* (Mg, V)-codoped w-AlN with Mg on 4.17% and V on 2.08% of cation sites, fully relaxed Al45Mg2VN48 supercell, one special quasi-random structure: DFT (LDA) static dielectric tensor component ε_11 = ε_22 at constant strain (3 ∥ c) 8.51, static dielectric constant along c at fixed strain 10.27